{"compound": "In4GaBSb6", "space_group": "C222", "method": "PET-OMat-S (machine-learned potential)", "Debye temperature from elastic constants [K]": 207.3}